Computed values

At the rev-vdW-DF2//r2SCAN+rVV10 level, the reaction SiH2Cl* → SiH* + HCl(g) (elimination from an adsorbed fragment; the group's Cl leaves with one of its own H atoms) at two bonded surface atoms (Si-SiH2Cl and Si-H) on H-covered Si(110) surface, apart from the reacting sites (1.25 nm² cell) (remark: not checked against measurements) shows a forward activation energy of 2.49 eV, a reverse reaction barrier relative to the adsorbed product state of 0.03 eV and a maximum uphill energy along the full pathway through desorption, from any state to any later one of 2.73 eV.

At the HSE06-D3(BJ)//r2SCAN+rVV10 level, the etch step (*O)2SiF2 + HF(g) → (*O)SiF3 + *OH (HF breaking the Si-O back bond, with a neighbouring group of the surface as the proton's relay; once the site has reacted with 1 HF) on hydroxylated α-cristobalite SiO₂(101) surface with a single-silanol density of 4.9 OH/nm² (1.63 nm² cell) (remark: r2SCAN+rVV10 missed its lab check on barriers) shows an activation barrier relative to the adsorbed state of 1.71 eV, a transition-state energy relative to the separated reactants of 1.16 eV and an activation barrier in the reverse direction of 1.55 eV.